Formula & System & Method & Remark & log10 of the forward rate constant from the adsorbed state (s⁻¹) at 250 °C \\
\hline
bare Ru(0001) surface & reaction Al(iBu)3 → Al(iBu)2* + iBu* (Al(iBu)3 = triisobutylaluminium) at a full inhibitor layer of butanethiol (bound by BuSH → C4H9S* + ½ H2; 5.7 per nm²), less one molecule per cell,, 1.57 nm² cell, gas at 10 Pa & transition-state theory on rev-vdW-DF2//r2SCAN+rVV10 & not checked against measurements; from a constrained structure, not a true saddle; with estimated vibrations & -28.4 \\
(101) surface of α-cristobalite SiO$_{2}$ at a coverage of 4.9 NH$_{2}$ nm⁻² & reaction N-H* + Hf(MeCp)2Me(OMe) → N-Hf(MeCp)2(OMe)* + CH4 (Hf(MeCp)2Me(OMe) = methoxo(methyl)bis(methylcyclopentadienyl)hafnium), 1.63 nm² cell, gas at 10 Pa & transition-state theory on HSE06-D3(BJ)//r2SCAN+rVV10 & r2SCAN+rVV10 missed its lab check on sticking probabilities; the slab has a lower form; the surface is metastable, as it has a lower form; with estimated vibrations & -2.5 \\
amorphous HfO$_{2}$ film surface with an areal OH density of 6.7/nm² & reaction [C2H2N3]* + HfCp(NMe2)3 → NMe2* + [C2H2N3]Hf(C5H5)(NMe2)2* (HfCp(NMe2)3 = (cyclopentadienyl)tris(dimethylamido)hafnium) at a full inhibitor layer of 1,2,4-triazole (bound by triazole + OH* → C2H2N3* + H2O; 4.2 per nm²), less one molecule per cell,, 1.19 nm² cell, gas at 10 Pa & transition-state theory on optB88-vdW//r2SCAN+rVV10 & not checked against measurements; an unconfirmed saddle; one patch of a glass that a learned potential made; with estimated vibrations & -5.4 \\
β-Si$_{3}$N$_{4}$(0001) with Si-H and NH surface densities of 6.0 and 6.0 nm⁻² & reaction N-H* + Ru(tmm)(CO)3 → N-Ru(CO)3(tmm·H)* (Ru(tmm)(CO)3 = tricarbonyl(trimethylenemethane)ruthenium), 1.50 nm² cell, gas at 10 Pa & transition-state theory on rev-vdW-DF2//r2SCAN+rVV10 & this method missed its lab check on sticking probabilities; with estimated vibrations & -16.0 \\
bare Cu(111) surface & reaction Ru(tmm)(CO)3 → Ru(tmm)(CO)2* + CO* (Ru(tmm)(CO)3 = tricarbonyl(trimethylenemethane)ruthenium) at a full inhibitor layer of 1,2,4-triazole (bound by triazole → C2H2N3* + ½ H2; 5.4 per nm²), 1.48 nm² cell, gas at 10 Pa & transition-state theory on rev-vdW-DF2//r2SCAN+rVV10 & not checked against measurements; a spectator ligand has slipped on or left its metal; the inhibitors move aside, over an unknown barrier; with estimated vibrations & -9.4 \\
bare W(110) surface & reaction [C2H5S]* + HfCl4 → Cl* + [C2H5S]HfCl3* at a full inhibitor layer of diethyl sulfide (bound by Et2S → C2H5S* + C2H5*; 2.7 per nm²), 1.48 nm² cell, gas at 10 Pa & transition-state theory on rev-vdW-DF2//r2SCAN+rVV10 & not checked against measurements; from a constrained structure, not a true saddle; the top may be a constrained point on the way into the layer; with estimated vibrations & 8.6 \\
clean TiN (100) facet & reaction Ru(cymene)(chd) → Ru(cymene)* + chd* (Ru(cymene)(chd) = (1,3-cyclohexadiene)(p-cymene)ruthenium) at a full inhibitor layer of butanethiol (bound by BuSH → C4H9S* + ½ H2; 5.6 per nm²), 1.78 nm² cell, gas at 10 Pa & transition-state theory on optB88-vdW//r2SCAN+rVV10 & not checked against measurements; a structure isn't fully relaxed; a surface atom is drawn up, over an unknown barrier; from a constrained structure, not a true saddle; its electronic state is in doubt; the inhibitors move aside, over an unknown barrier; the reference layer relaxed to a lower form; the top may be a constrained point on the way into the layer; with estimated vibrations & -73.3 \\